First-principles data

formula, symmetry, system, theory, result
Sn2PtS6, C2/m, "two-dimensional (2D) nanosheet, 1 layer", r²SCAN+D3(BJ), mean nearest-neighbour (NN) spacing 2.463 Å; z_max − z_min of the atomic positions 2.980 Å; unit-cell edge length a 3.617 Å; cell parameter along the b axis 18.70 Å
BaAu3Si, R3m, "(11-20) surface, 13.5 Å film", r2SCAN, mean nearest-neighbour (NN) spacing 2.599 Å